DFT results

At the PBEsol level, triclinic ZnIn<sub>3</sub>AsTe<sub>4</sub> (P1) shows a formation energy of -0.3 eV atom⁻¹.
According to PBEsol, tetragonal LiCuAl<sub>2</sub>Se<sub>4</sub> (I-42m) has a formation energy of -0.8 eV atom⁻¹.